Crystal, Space group, Theory, Remark, Result
CuIn, P6/mmm, PET-OMat-S (machine-learned potential), without LO-TO splitting, highest Γ-point phonon frequency 198 cm⁻¹
RbSrCO3F, P-6m2, DFT-PBEsol, doubtful, directionally averaged hole effective mass (harmonic mean) 1.854 m_0